Calculated properties

In, (001)-oriented film, roughly 11 Å in thickness, outermost In sites occupied by Cu; GGA-PBEsol (remark: doubtful: the k-mesh, or the interpolation on it, may be too coarse); density of states within about 0.2 eV of the Fermi energy: 0.403 states/eV per atom
MgHgSeTe (space group R3m), (11-20) surface, 11.1 Å film; GGA-PBEsol; electron affinity: 4.4 eV
Al5Ga3C2O8 (space group P1, no. 1); GGA-PBEsol; average volume per atom: 13 Å³ per atom
Hf2Sn2S5Se2Te (space group P1); r²SCAN; density of states within about 0.4 eV of the Fermi energy: 0.119 states/eV per atom
SnGeSi8 (space group R3m, no. 160), Bi at the Sn position (BiSn), sublattice concentration 1/4; GGA-PBE; a: 3.973 Å; unit-cell edge length c: 48.80 Å; average distance from the impurity site to the 4 nearest atoms: 2.661 Å; relative change in volume per atom: 0.282 %
Nb3W2C2N3 (space group P3m1, no. 156), neutral W vacancy (VW) (site 1 of 2), calculated in a cell of 40 atoms; GGA-PBE; average outward relaxation of the first-neighbor shell around the defect: 0.112 Å; maximum atomic displacement in the host lattice: 0.171 Å
Sc2O3 (space group R3m), (11-20) surface, 5.1 Å film; GGA-PBEsol; surface energy per unit area: 1.1 J m⁻²
SnCu, (10-10)-oriented film, approximately 11 Å thick; RPBE (remark: doubtful); density of states within about 0.2 eV of the Fermi energy: 0.477 states/eV per atom